r²SCAN gives a nickel monosilicide/silicon(111) stack, with H segregation an interfacial energy γ of 1.20 J/m^2.
r²SCAN gives a nickel monophosphide/c-BN(110) stack an interfacial energy γ of 3.62 J/m^2.